Calculated properties

formula	case	functional	remark	ΔE$_{seg}$ for the lowest-energy segregation site, bulk Al$_3$Sc substitutional reference (negative = attractive) [eV]
W replacing Sc at the coincidence interface between Al$_3$Sc(111) and Ru(0001)	one impurity atom per 0.87 nm², near-coincidence match of 3:13 surface cells, in-plane rotation 16.1°, misfit accommodated by straining the ruthenium 2.7% and 2.7%	RPBE	not checked against measurements; an idealized interface, with no sites tried inside the Ru	-1.18